the Li-terminated LiAlO$_2$(101)/CuPd(110) interface was studied in r²SCAN+rVV10, where its spacing equals 1.74 Å.

the Pb0.5Ca0.5SnO3/Bi0.5La0.5InO3 interface, (001) orientation, at the in-plane lattice constant of Bi0.5La0.5InO3 was studied in a dielectric-dependent hybrid+SOC, where its hole barrier from the first layer into the second equals -0.044 eV, its theoretical first layer's gap equals 3.148 eV and its theoretical second layer's gap equals 3.988 eV.

interfacial Mg occupying the Ga site in the HfN(111)/GaN(0001) junction (2.85 x 10^14 cm^-2) was studied in r2SCAN meta-GGA (remark: another sort of site lies lower; the cell has a built-in field; a lone dopant may differ; an idealized interface; this method failed its lab check on Si and Ge), where its electron barrier equals 1.58 eV and its hole barrier equals 0.77 eV.

Within HSE06 hybrid DFT, the ZnSnP$_2$(110)/AlAs(110) interface (remark: not checked against measurements) is found to have a valence offset (film less substrate) of 0.17 eV and a conduction offset (film less substrate) of -0.08 eV.

the GaAs/Ga$_{0.125}$Al$_{0.875}$As interface, (001) orientation, at the in-plane lattice constant of GaAs was studied in HSE06+SOC, where its electron barrier from the first layer into the second equals 0.152 eV, its hole barrier from the first layer into the second equals 0.508 eV, its theoretical first layer's gap equals 1.304 eV and its theoretical second layer's gap equals 1.965 eV.

Within r2SCAN meta-GGA, a Pb$_3$Fe/a-HfO$_2$ gate stack (remark: a learned potential made the glass) is found to have a work function of the parted electrode of 3.878 eV and a unrelaxed work of separation of 0.342 J/m².

the Si(001)/Gd$_3$Si$_5$ interface, with Mg segregation was studied in r²SCAN with HSE06 band edges (remark: this method failed its lab check; 4f levels left out), where its electron barrier equals 0.23 eV and its hole barrier equals 0.89 eV.

the SrBi$_2$O$_4$(100)/KYS$_2$(10-14) interface was studied in r²SCAN+rVV10 with HSE06 band edges, where its valence offset (film less substrate) equals -0.60 eV and its conduction offset (film less substrate) equals -0.32 eV.

Within r²SCAN+rVV10 with HSE06 band edges, a film of ZrSi(010) on La$_2$Hf$_2$O$_7$(110) (remark: this method failed a lab check: a barrier's change between two metals on one substrate) is found to have an electron barrier of 2.29 eV and a hole barrier of 3.61 eV.

Pnnm Pd2B(010) on Pnma LaScO3(100) was studied in r²SCAN+rVV10, where its shortest distance across equals 1.37 Å and its interface dipole equals 1.31 eV.

Within r²SCAN+rVV10 with HSE06 band edges, the SrMg$_2$N$_2$(10-11)/SiO$_2$(001) (P4$_1$2$_1$2) interface is found to have a valence offset (film less substrate) of 3.66 eV and a conduction offset (film less substrate) of -0.95 eV.

Within r2SCAN meta-GGA, a FePd/a-ZrO$_2$ gate stack (remark: a learned potential made the glass; this method failed a lab check: effective work function on HfO₂) is found to have an effective work function of 4.593 eV.

MgO(100) on an Ir(100) substrate was studied in r²SCAN+rVV10 (remark: this method missed its lab check), where its static permittivity of the film's bulk crystal along the normal equals 9.38 and its electronic permittivity of the film's bulk crystal along the normal equals 3.01.

Within r²SCAN+rVV10 with HSE06 band edges, P63mc InN(11-20) on F-43m SiGe(110) is found to have a valence offset (film less substrate) of -1.58 eV and a conduction offset (film less substrate) of -1.90 eV.

Within HSE06 hybrid DFT, the AlInAs$_2$(001) [zincblende (100)]/CuBr(100) interface, lattice match 2 (remark: not checked against measurements) is found to have a valence offset (film less substrate) of -0.10 eV and a conduction offset (film less substrate) of -0.87 eV.

P63/mmc SrCuAs(10-12) on P6322 SrTa4O11(11-20) was studied in r²SCAN+rVV10, where its work of separation equals 1.41 J/m² and its shortest distance across equals 1.96 Å.

Within r²SCAN+rVV10, CuAu(101) on RuB2(210) (ruthenium diboride structure) is found to have a work of separation of 2.64 J/m², a work of adhesion (at most twice the metal's surface energy) of 2.64 J/m², a contact angle of 29 degrees and a spacing of 1.36 Å.

the Al$_{0.9375}$In$_{0.0625}$As/In$_{0.3125}$Ga$_{0.6875}$As$_{0.75}$Sb$_{0.25}$ interface, (001) orientation, at the in-plane lattice constant of InP was studied in HSE06+SOC, where its electron barrier from the first layer into the second equals -0.524 eV, its hole barrier from the first layer into the second equals -0.641 eV, its theoretical first layer's gap equals 1.660 eV and its theoretical second layer's gap equals 0.495 eV.

Within r2SCAN meta-GGA, B-for-Ge/Si substitution at the NiSi$_{0.5}$Ge$_{0.5}$(10-1)/Si$_{0.5}$Ge$_{0.5}$(111) heterointerface (1.88 x 10^14 cm^-2) (remark: an idealized interface; this method failed its lab check) is found to have an energy relative to the main interface site (in place of Si, in the first atomic layer of NiSi0.5Ge0.5) of 0.20 eV and an energy relative to the main interface site (in place of Ge, in the interior of NiSi0.5Ge0.5) of 0.90 eV.

Within r²SCAN+rVV10, Te$_3$SeO$_8$(001) on an AlInP$_2$(100) [zincblende (110)] substrate is found to have a work of separation of 0.76 J/m², a shortest distance across of 1.80 Å and an interface dipole of -1.15 eV.

the Ti-terminated PbTiO$_3$(100)/Pd(001) interface was studied in r²SCAN+rVV10 (remark: this method failed a lab check: a work of adhesion's change between two substrates), where its work of separation equals 1.43 J/m², its work of adhesion (at most twice the metal's surface energy) equals 1.43 J/m² and its contact angle equals 109 degrees.

NdS(100) on a NiO(100) substrate was studied in r²SCAN+rVV10, where its shortest distance across equals 2.35 Å and its interface dipole equals -1.49 eV.

Within r²SCAN+rVV10 with dielectric-dependent hybrid r²SCAN band edges, the ZnSnP$_2$(110)/CuInS$_2$(110) interface (remark: not checked against measurements) is found to have a valence offset (film less substrate) of 0.11 eV and a conduction offset (film less substrate) of 0.73 eV.

PtTe2 on ZnPS3 was studied in r²SCAN+rVV10, where its binding energy equals 13.55 meV/Å², its spacing equals 3.671 Å and its interface dipole equals 0.091 eV.

the AlP(110)/CuAlSe$_2$(110) interface was studied in r²SCAN+rVV10 with HSE06 band edges (remark: this method missed its lab check), where its conduction offset (film less substrate) equals -0.42 eV.

the La$_2$Hf$_2$O$_7$(110)/MoO$_3$(100) interface was studied in r²SCAN+rVV10 with HSE06 band edges, where its valence offset (film less substrate) equals 1.90 eV and its conduction offset (film less substrate) equals 4.60 eV.

substitutional As on the Si site at the C54-TiSi$_2$(311)/Si(111) interface (1.3 x 10^14 cm^-2) was studied in HSE06 hybrid DFT (remark: the contact is strongly strained; an idealized interface; the same calculation in r2SCAN failed its lab check), where its energy relative to the main interface site (in place of Si, in the interior of Si) equals 0.89 eV, its energy relative to the main interface site (in place of Si, in the third atomic layer of Si) equals 0.50 eV, its energy relative to the main interface site (in place of Si, in the first atomic layer of C54-TiSi2) equals 0.00 eV and its energy relative to the main interface site (in place of Si, in the interior of C54-TiSi2) equals 0.20 eV.

Within r2SCAN meta-GGA, the Si(111)/Hf$_3$Si$_2$ interface, with Pt segregation is found to have an interface energy of 0.42 J/m².

the Mo(110)/1L arsenene contact was studied in r²SCAN+rVV10 with HSE06 band edges (remark: this method failed a lab check: a barrier's change between two contacts, against spectra), where its electron barrier equals 0.812 eV and its hole barrier equals 1.293 eV.

SiGe(110) on an YCrO$_3$(001) substrate was studied in r²SCAN+rVV10, where its work of separation equals 2.06 J/m², its shortest distance across equals 1.75 Å and its interface dipole equals 1.71 eV.

CrO$_2$(100) on a Pb$_2$O$_3$(10-1) substrate was studied in r²SCAN+rVV10 (remark: this method failed a lab check: work of separation), where its work of separation equals 1.07 J/m².

the ZnSe$_{0.8125}$S$_{0.1875}$/MgTe$_{0.0625}$S$_{0.9375}$ interface, (001) orientation, at the in-plane lattice constant of GaAs was studied in HSE06+SOC, where its electron barrier from the first layer into the second equals 0.475 eV, its hole barrier from the first layer into the second equals 0.758 eV, its theoretical first layer's gap equals 2.399 eV and its theoretical second layer's gap equals 3.631 eV.